CO adsorbed on bare Si(111), with adatoms and rest atoms (2×2), coverage 0.65 per nm², intact / r2SCAN+rVV10 (remark: at best metastable, as a reacted form is lower in r2SCAN+rVV10) / total Bader charge summed over the adsorbate atoms, net of nuclear charge: -0.42 e / vacuum level shift ΔE_vac due to adsorption: -0.30 eV
N_O defect in a-In-Ga-O (In/Ga = 1/5), per-site values, averaged / HSE06 (remark: a learned potential made the glass; not checked against measurements, and a related check on crystals missed) / reaction energy Er for occupying the vacant O site from ½N2 (charge state going from 0 to -1, electron chemical potential at the CBM, negative if downhill): -0.53 eV
iridium monosilicide [Pnma, orthorhombic], freestanding [001]-oriented nanowire, 1.07 nm in diameter,, 40 atoms per unit cell, composition Ir20Si20 / PBEsol on rescaled r2SCAN geometries (remark: not checked against measurements) / excess energy with respect to bulk at 0 K: 0.795 eV atom⁻¹ / excess energy per unit nominal surface area at 0 K: 2.43 J/m^2
clean NiSi(010) surface (indexed in Pnma with b as the shortest axis), F atom (in F2S; bonded to S; F-S 1.62 Å) of reacted SF4 (split into F2S (on Ni) and 2 × F (on Si)), surface coverage 0.89 nm⁻² / RPBE ΔSCF on r2SCAN+rVV10 geometries (remark: not checked against measurements; the thin slab distorts; the surface is metastable, as it has a lower form; other products may be lower) / ΔEB(F 1s) + Φ(adsorbate-free surface), relative to the average over 4 F bonded to S in gaseous SF4: -4.00 eV
β-Si3N4(0001) (F: 6.0 nm⁻², NH: 6.0 nm⁻²), etch step (*N)SiF3 + CH3F(g) → *N(CH3) + SiF4(g) (CH3F breaking the last Si-N back bond; once the site has reacted with 2 HF), simulation box with 1.50 nm² in-plane area / transition-state theory on HSE06-D3(BJ)//r2SCAN+rVV10 with a ωB97M-V cluster correction (remark: r2SCAN+rVV10 missed its lab check on barriers) / log base 10 of the number of barrier crossings per second per open site from the gas at 25 °C and 1 Torr: -50.2 / log base 10 of the number of barrier crossings per second per open site from the gas at 250 °C and 1 Torr: -28.1 / log base 10 of the number of barrier crossings per second per open site from the gas at 600 °C and 1 Torr: -16.1 / decadic logarithm of the barrier-crossing rate constant in s⁻¹ from the adsorbed state at 25 °C: -45.5 / decadic logarithm of the barrier-crossing rate constant in s⁻¹ from the adsorbed state at 250 °C: -21.3 / decadic logarithm of the barrier-crossing rate constant in s⁻¹ from the adsorbed state at 600 °C: -8.3
gas-phase dissociative electron attachment e⁻ + PMe2(NEtMe) → PMe(NEtMe) + CH3⁻ / CCSD(T)//ωB97X-D3(BJ) (remark: not checked against measurements) / 0 K thermochemical threshold energy: 2.89 eV
added Sn atom in a-W50Si20N30, largest interstitial voids as initial sites, relaxed, arithmetic mean over sites / r2SCAN (remark: not checked against measurements; a learned potential made the glass) / solution energy referenced to bulk Sn: 1.82 eV
HfO2 on Si(001), O atom (bonded to 2 Hf at 1.94 to 1.97 Å with an angle of 136°; 2.4 Å from the defect's centre; 7.0 Å into the amorphous HfO2 from the interface) at an O vacancy (charge 0; 5.3 Å into the amorphous HfO2 from the interface) in a stack / HSE06 ΔSCF (remark: atoms' shifts narrowly missed their lab check; one small model of the interface) / EB − ⟨EB⟩ for O 1s (average taken inside the amorphous HfO2 without the defect): -0.89 eV
V_N–H pair near the Si3N4/GaN heterointerface on the polar faces, 5.1 Å into amorphous Si3N4 from interface 1 (Ga face, (0001), of GaN) / HISS (remark: one site in one model; the passivant doesn't stay bonded at the defect; includes a wider rearrangement of the stack; its rebonding leaves an atom further out short of a bond; its depth differs with its charge; the same calculation in HSE06 missed its lab check) / thermodynamic charge transition level ε(+2/+1) referenced to the GaN valence band maximum: 2.43 eV / thermodynamic charge transition level ε(+1/0) referenced to the GaN valence band maximum: 3.47 eV
bixbyite diindium trioxide, complex of an In vacancy and a N-for-O substitution, In sublattice position coordinated by 6 O atoms, mean separation 2.19 Å, total spin magnetization 0 μB (charge state +2), 1 μB (charge state +1) / HSE06 (remark: it has rearranged away from the named sites; one charge is never the lowest (negative U)) / (2+/+) charge transition level above the VBM: 2.40 eV / (2+/+) charge transition level below the CBM: 0.20 eV
hafnium(IV) silicate [I41/amd, tetragonal], complex of a La-for-Hf substitution and a La-for-Hf substitution, charge -1, spin 1/2, about C2h symmetry, nucleus: O with 1 Si at 1.61 Å, 1 Hf at 2.16 Å and 1 La at 2.27 Å, 4.18 Å from the atom with the most spin, mean of 2 alike / PBEsol on HSE06 geometries (remark: the sign means little, as η is near 1) / oxygen-17 quadrupole coupling constant (QCC): -2.32 MHz
the reaction SiH3CH3* → SiH2CH3* + H* on Ru/Si-terminated CsCl-type RuSi(110) precovered with 6.2 CO per nm², 0.97 nm² cell / harmonic transition-state theory on optB88-vdW//rev-vdW-DF2 (remark: the same calculation in rev-vdW-DF2 missed its lab check on clean surfaces' barriers) / log₁₀(k_−1/s⁻¹), reverse step, per site with θ = 1 for each reacting adsorbate, T = 300 °C: 4.7 / log10 of the reactive sticking coefficient at 300 °C, neglecting site blocking by the layer: -1.4